| Crystal | Space group | Case | Theory | Remark | Result |
|---|---|---|---|---|---|
| Lu6WO12 | R-3 | Cl on O's site, site 18f at 0.03 0.18 0.89 | r²SCAN with HSE06 band edges | - | FWHM at room temperature of the luminescence from hole capture by a centre of charge 0 0.69 eV |
| Li₂PdO₂ (lithium palladium oxide) | Immm | nitrogen replacing oxygen (NO) | r²SCAN with HSE06 band edges | - | FWHM at room temperature of the luminescence from hole capture by a centre of charge -1 0.46 eV |
| PtO₂N₂ | R-3m | vacancy on the oxygen sublattice (VO) | r²SCAN+rVV10 with HSE06 band edges | - | FWHM at room temperature of the luminescence from hole capture by a centre of charge -1 0.36 eV |
| Li2Ba2SbAs | P-6m2 | Fe on Li's site, site 1d at 1/3 2/3 0.5 | r²SCAN+rVV10 with HSE06 band edges | - | emission FWHM at room temperature for electron capture in charge state +1 0.29 eV |
| Rb₃Pr₃P₄S₁₆ | P-1 | vacancy on the rubidium sublattice (VRb), site 2i at 0.11 0.19 0.25 | r²SCAN+rVV10 with HSE06 band edges | further charges may be stable | emission FWHM at room temperature for electron capture in charge state 0 0.48 eV |
| CaF2 | Fm-3m | F vacancy | DFT-HSE06 | - | FWHM at room temperature of the luminescence from hole capture by a centre of charge 0 0.81 eV |
| CaGeO3 | I41/a | O vacancy, site 16f at 0.07 0.33 0.03 | r²SCAN with HSE06 band edges | further charges may be stable | FWHM at room temperature of the luminescence from hole capture by a centre of charge 0 0.66 eV |
| columbite-type MgV₂O₆ | - | molybdenum replacing vanadium (Mo_V) | r²SCAN with HSE06 band edges | further charges may be stable | FWHM at room temperature of the luminescence from hole capture by a centre of charge 0 0.65 eV |
| cubic SrTiO₃ | - | titanium-on-strontium antisite (TiSr) | DFT-HSE06 | further charges may be stable; The perfect crystal gains by a distortion that a defect or a carrier set off in another calculation, so it is probably unstable at 0 K, and these numbers are for the undistorted form | FWHM at room temperature of the luminescence from hole capture by a centre of charge +1 0.70 eV |
| BaMo₃O₁₀ (barium molybdenum oxide) | P2₁/c | yttrium replacing barium (YBa) | r²SCAN with HSE06 band edges | further charges may be stable | FWHM at room temperature of the luminescence from hole capture by a centre of charge 0 0.62 eV |
| SrHfO3 | Pnma | Nb on Hf's site | DD-RSH-CAM | - | FWHM at room temperature of the luminescence from hole capture by a centre of charge 0 0.76 eV |
| K3Cd2SbO6 | C2/m | Mn on Sb's site | r²SCAN with HSE06 band edges | - | emission FWHM at room temperature for electron capture in charge state 0 0.45 eV |
| NaHf2(AsO4)3 | R-3c | Al on Hf's site | r²SCAN with HSE06 band edges | further charges may be stable | emission FWHM at room temperature for electron capture in charge state 0 0.79 eV |
| tetragonal LaOF | P4/nmm | O on F's site | r²SCAN with HSE06 band edges | further charges may be stable | emission FWHM at room temperature for electron capture in charge state 0 0.66 eV |
| Be₂Si₂AsP₃ | C2 | vanadium replacing beryllium | r²SCAN with HSE06 band edges | further charges may be stable | FWHM at room temperature of the luminescence from hole capture by a centre of charge 0 0.24 eV |
| Sr3O(CO4) | I4/mcm | Sr vacancy, site 8h at 0.18 0.68 0 | r²SCAN with HSE06 band edges | further charges may be stable | emission FWHM at room temperature for electron capture in charge state -1 0.60 eV |